| compound | space group | method | result |
|---|---|---|---|
| TiFe$_2$O$_5$ | Pc | r2SCAN+U | magnetic moment per atom 0.00 μB/atom |
| ZrY$_2$N$_2$S$_2$ | P2$_1$/m | r2SCAN+rVV10 | formation energy from the elements -2.17 eV atom⁻¹ |
| ZrC2O5 | P-1 | HSE06+D3 | computed bandgap energy 0.00 eV |
| Ni$_2$LaCa$_3$Li$_2$N$_4$ | P$\bar{4}$ | r²SCAN | volume 15.5 Å3/atom |